ruthenium monosilicide (Pm-3m), Cl_i diffusion
functional: PBEsol on rescaled r2SCAN geometries
remark: not checked against measurements; the small cell strains the interstitial, raising its energy; the small cell strains the saddle, raising its energy
migration barrier for diffusion in three dimensions (without zero-point energy): 0.56 eV
migration barrier for diffusion in three dimensions (with zero-point energy from r2SCAN): 0.56 eV